Calculated properties

transition-state theory on HSE06-D3(BJ)//r2SCAN+rVV10 predicts that the reaction Ru(C6H6)(chd·H)* + H2 → Ru(chd·H)(H2)* + C6H6 (with the co-reactant's H-H bond parted) on amorphous HfO2 with 6.7 OH per nm², carrying the product of O-H* + Ru(C6H6)(chd) → O-Ru(C6H6)(chd·H)* (1.19 nm² cell, gas at 10 Pa) (remark: not checked against measurements; a lower path may exist; a structure isn't fully relaxed; one patch of a glass that a learned potential made; the saddle may be that of another motion; with estimated vibrations) has a log10 of the rate constant of the reaction from the adsorbed state in s⁻¹ (250 °C) of -2.6. rev-vdW-DF2//r2SCAN+rVV10 predicts that the reaction O-H* + RuO4 → O-RuO3(OH)* on Si0.5Ge0.5(100), with OH on each dimer's Si and H on its Ge, on alternate sides of the row (1.22 nm² cell) (remark: r2SCAN+rVV10 missed its lab check on barriers; a lower path may exist; one random arrangement of the alloy) has a transition-state energy (relative to the separated reactants) of -0.28 eV. transition-state theory on optB88-vdW//r2SCAN+rVV10 gives the reaction HfCl4 → HfCl3* + Cl* at a full inhibitor layer of butanethiol (bound by BuSH → C4H9S* + ½ H2; 5.7 per nm²) on Ru(0001), with a quarter layer of O in hcp hollows (2×2) (1.76 nm² cell, gas at 10 Pa) (remark: not checked against measurements; the inhibitors move aside, over an unknown barrier; the product can fall back, so it assumes a further step that takes 1 s; the top may be a constrained point on the way into the layer; with estimated vibrations) a log10 of the net rate per site in s⁻¹, ignoring competing reactions (150 °C) of -33.7, a log10 of the net rate per site in s⁻¹, ignoring competing reactions (250 °C) of -29.8 and a log10 of the net rate per site in s⁻¹, ignoring competing reactions (350 °C) of -27.1. transition-state theory on ωB97M-V//r2SCAN+rVV10 predicts that the reaction HfCl4 → HfCl3* + Cl* at a full inhibitor layer of aniline (bound by aniline + OH* → C6H6N* + H2O; 3.3 per nm²), less one molecule per cell, on (0001) facet of hexagonal La₂O₃ bearing 10.0 hydroxyl (OH) groups per square nanometer (surface cell area 1.20 nm², p = 10 Pa) (remark: not checked against measurements; from a constrained structure, not a true saddle; the inhibitors move aside, over an unknown barrier; the slab has a lower form; the surface has many forms, and lower ones may exist; with estimated vibrations) has a log10 of the rate constant of the reaction from the adsorbed state in s⁻¹ (250 °C) of 9.3. rev-vdW-DF2//r2SCAN+rVV10 gives the reaction [C6H5N]H* + Ru(EtCp)2 → [C6H5N]Ru(EtCp)* + EtCpH (Ru(EtCp)2 = bis(ethylcyclopentadienyl)ruthenium) at a full inhibitor layer of aniline (bound by aniline → C6H6N* + H*; 2.7 per nm²), less one molecule per cell, on adsorbate-free amorphous Al₂O₃ (A = 1.11 nm² per cell) (remark: not checked against measurements; one patch of a glass that a learned potential made) a transition-state energy (relative to the separated reactants) of 2.51 eV, a reaction energy (from the separated reactants to the adsorbed products) of 1.22 eV and a reaction energy (from the separated reactants to the separated products) of 1.88 eV. transition-state theory on r2SCAN+rVV10 predicts that the reaction HfCl4 → HfCl3* + Cl* at a full inhibitor layer of diethyl disulfide (bound by Et2S2 → 2 C2H5S*; 2.7 per nm²), less one molecule per cell, on bare Cu(111) surface (surface cell area 1.48 nm², p = 10 Pa) (remark: not checked against measurements; the inhibitors move aside, over an unknown barrier; the reference layer relaxed to a lower form; with estimated vibrations) has a Arrhenius activation energy of the reaction from the adsorbed state (250 °C) of 0.35 eV, a log10 of the prefactor of the reaction from the adsorbed state in s⁻¹ (250 °C) of 13.1, a log10 of the rate constant of the reaction from the adsorbed state in s⁻¹ (250 °C) of 9.7, a log10 of the reverse rate constant in s⁻¹ (250 °C) of 8.1 and a log10 of the forward rate per site in s⁻¹, ignoring the reverse reaction (250 °C) of 4.1. transition-state theory on rev-vdW-DF2//r2SCAN+rVV10 predicts that the reaction O-H* + AlH3(NMe3) → O-AlH2(NMe3)* + H2 (AlH3(NMe3) = trihydrido(trimethylamine)aluminium) at a full inhibitor layer of (dimethylamino)trimethylsilane (bound by SiMe3(NMe2) + H* → SiC3H9* + C2H7N; 0.7 per nm²) on SiOCH, modeled as methylated amorphous SiO₂ with 2.8 Si-CH₃ and 1.4 OH per nm² (surface cell area 1.45 nm², p = 10 Pa) (remark: not checked against measurements; one patch of a glass that a learned potential made; the slab may have a lower form; with estimated vibrations) has a log10 of the net rate per site in s⁻¹, ignoring competing reactions (150 °C) of -11.6, a log10 of the net rate per site in s⁻¹, ignoring competing reactions (250 °C) of -9.5 and a log10 of the net rate per site in s⁻¹, ignoring competing reactions (350 °C) of -8.0. optB88-vdW//r2SCAN+rVV10 predicts that the reaction [C4H9S]* + Y(MeCp)3 → MeCp* + [C4H9S]Y(MeCp)2 (Y(MeCp)3 = tris(methylcyclopentadienyl)yttrium) at a full inhibitor layer of butanethiol (bound by BuSH → C4H9S* + ½ H2; 5.6 per nm²), less one molecule per cell, on pristine TiN(100) (A = 1.78 nm² per cell) (remark: not checked against measurements; from a constrained structure, not a true saddle; the reference layer relaxed to a lower form) has a transition-state energy (relative to the separated reactants) of 3.60 eV. optB88-vdW//r2SCAN+rVV10 predicts that the reaction O-[C5H13O2Si]* + MoCl5 → O-MoCl4* + [C5H13O2Si]Cl at a full inhibitor layer of trimethoxy(propyl)silane (bound by Si(nPr)(OMe)3 + H* → SiC5H13O2* + CH4O; 2.0 per nm²), less one molecule per cell, on amorphous WO₃, OH coverage 4.1 nm⁻² (native WOx model) (A = 1.46 nm² per cell) (remark: not checked against measurements; one patch of a glass that a learned potential made) has a reaction energy (from the separated reactants to the adsorbed products) of -0.45 eV. HSE06-D3(BJ)//r2SCAN+rVV10 predicts that the reaction C2H5O* + H2 → EtOH + H* at a full inhibitor layer of ethanol (bound by EtOH + OH* → C2H5O* + H2O; 4.7 per nm²) on amorphous Ta2O5 with 4.7 OH per nm² (1.27 nm² cell) (remark: r2SCAN+rVV10 missed its lab check on layers' densities and losses; a higher saddle may lie on the way; an unconfirmed saddle; one patch of a glass that a learned potential made; the slab has a lower form) has an activation barrier (from the adsorbed state) of 1.22 eV and a transition-state energy (relative to the separated reactants) of 1.11 eV. rev-vdW-DF2//r2SCAN+rVV10 gives the reaction N-H* + MoOCl4 → N-MoOCl3* + HCl on 2×1 reconstruction of Si(100) with one NH₂ and one H coadsorbed on each dimer and NH₂ at the same end of every dimer in a row (A = 1.18 nm² per cell) (remark: r2SCAN+rVV10 missed its lab check on barriers; an electron probably moves on adsorption; the path was followed in a higher electronic state) an activation barrier (from the adsorbed state) of 0.62 eV. ωB97M-V//r2SCAN+rVV10 predicts that the reaction MoO2Br* + H2 → MoHOBr(OH)* on O-MoO₂Br* product of O-H* + MoO₂Br₂ → O-MoO₂Br* + HBr on hydroxylated monoclinic ZrO₂(-111) with 4.5 bridging OH/nm² (A = 1.33 nm² per cell) (remark: not checked against measurements) has an activation barrier (from the adsorbed state) of 1.88 eV, a transition-state energy (relative to the separated reactants) of 1.68 eV and a reaction energy (from the separated reactants to the adsorbed products) of 0.14 eV.